With r2SCAN, we obtain for the C interstitial neighboring Al at a substitutional site in Si (charge -1, Cs symmetry, local vibrational mode: the 3rd highest of 3, mostly of atoms other than the defect's C) a harmonic wavenumber of 541 cm-1 and a harmonic wavenumber (64-site cell, one k-point) of 539 cm-1. Calculations on the band of the O-H stretch of OH bonded to Si (one mode per cell) at the reacting site after the step O-HfCl3* + N2H4 → O-HfCl2(NHNH2)* + HCl (earlier: HfCl4 binds at O-H and loses Cl as HCl) on α-cristobalite SiO2(101) surface with 4.9 single silanol groups per nm² (simulation cell of 1.6 nm²) with rev-vdW-DF2 (remark: such values missed their lab check in r2SCAN+rVV10; the product may have lower forms) yield a harmonic wavenumber of 3698 cm-1. Calculations on the band of the O-H stretch of OH bonded to Al (2 modes per cell) on AlN(0001) with Al on-top site coverages θ(OH) = 0.75 and θ(H2O) = 0.25 (simulation cell of 1.0 nm²) with rev-vdW-DF2 (remark: the slab has an unscreened polarization field) yield a harmonic wavenumber (intensity-weighted mean) of 3654 cm-1. With rev-vdW-DF2, we obtain for the band of the antisymmetric N-H stretch of weakly hydrogen-bonded NH2 bonded to Si (3 modes per cell) at the reacting site after the step N-H* + SiMe3(NMe2) → N-SiMe2(NMe2)* + CH4 on β-Si3N4(0001) with surface densities of 6.0 nm⁻² for NH2 and 6.0 nm⁻² for NH (simulation cell of 1.5 nm²) (remark: such values missed their lab check in r2SCAN+rVV10; the product may have lower forms) a harmonic wavenumber (intensity-weighted mean) of 3497 cm-1. Calculations on Sc on Ga's site next to interstitial H in wurtzite GaN (P63mc) (charge +1, Cs symmetry, local vibrational mode: the 2nd highest of 5, a bend or wag of H across its bond to N) with r2SCAN yield a harmonic wavenumber of 1003 cm-1. With RPBE at r²SCAN's lattice, we obtain for C on Al's site next to Zr on Al's site in α-Al2O3 (R-3c) (charge +2, C3 symmetry, local vibrational mode: the 2nd highest of 2, mostly of atoms other than the defect's C) (remark: its lab check passed, but had no case like this) a harmonic wavenumber of 1028 cm-1. With RPBE at r²SCAN's lattice, we obtain for S incorporated on the O sublattice neighboring C incorporated on the O sublattice in monoclinic HfO2 (charge +4, at a 3-fold site of O, C1 symmetry, local vibrational mode: the 2nd highest of 3, mainly a stretch of O-C) (remark: its lab check passed, but had no case like this) a harmonic wavenumber of 1105 cm-1.